r2SCAN run on 4H-SiC (P63mc), diffusion of C-site O via C vacancies, path: the lowest for long-range travel within one plane, charge +2 (remark: a rival form or path lies close; not checked against measurements) finished: migration energy E_m at ΔV/V_0 = -1.5% (hydrostatic) = 4.188 eV, migration energy E_m at ΔV/V_0 = +1.5% (hydrostatic) = 4.096 eV, diffusion barrier at -2% equibiaxial strain in the (001) plane = 3.553 eV, lowest migration barrier over all orientations with uniaxial stress along [100] giving -1% strain = 4.044 eV, lowest migration barrier over all orientations with uniaxial stress along [100] giving +1% strain = 4.213 eV
r2SCAN run on HfO2 (Pca21), interstitial Li diffusion, path: the lowest for long-range travel along one line, charge +1 (remark: not checked against measurements) finished: migration energy E_m at ΔV/V_0 = -1.5% (hydrostatic) = 1.157 eV, migration energy E_m at ΔV/V_0 = +1.5% (hydrostatic) = 1.155 eV, diffusion barrier at -2% equibiaxial strain in the (001) plane = 1.158 eV, diffusion barrier at +2% equibiaxial strain in the (001) plane = 1.173 eV, hopping barrier at ε = -1% under uniaxial stress σ ∥ [100] = 1.163 eV, hopping barrier at ε = +1% under uniaxial stress σ ∥ [100] = 1.152 eV